DFT results

formula	system	functional	remark	log10 of the rate of crossing the barrier in s⁻¹ (from the gas at 1 Torr, per free site, 25 °C)	log10 of the rate of crossing the barrier in s⁻¹ (from the gas at 1 Torr, per free site, 250 °C)	log10 of the rate of crossing the barrier in s⁻¹ (from the gas at 1 Torr, per free site, 600 °C)
Si(111) with a single fluorine atom chemisorbed on each first-layer silicon atom	etch step (*Si)3SiF + H2O(g) → (*Si)3Si(OH) + HF(g) (H2O replacing F), 1.15 nm² supercell	transition-state theory on RPBE//r2SCAN+rVV10	r2SCAN+rVV10 missed its lab check on barriers	-17.8	-9.3	-4.7